gas-phase abstraction Rh(MeCp)(chd) + O → Rh(cyclo[CH2CHCHCHCHCH])(MeCp) + OH, chd: 1,3-cyclohexadiene / ωB97M-V//ωB97X-D3(BJ) (remark: this method missed its lab check on activation energies; the saddle lies below the separated products) / ΔH‡ (298 K, triplet path, vs. separated reactants) -140.8 kJ mol⁻¹
vapor-phase conversion of ZrCl₄ to Zr(CH₃C(O)O)Cl₃ by protonolysis with CH₃C(O)OH (byproduct HCl) / PBE0-D3(BJ)//ωB97X-D3(BJ) (remark: the same calculation in ωB97M-V missed its lab check on activation energies) / ΔH‡(298 K) relative to separated reactants on the singlet surface -0.6 kJ mol⁻¹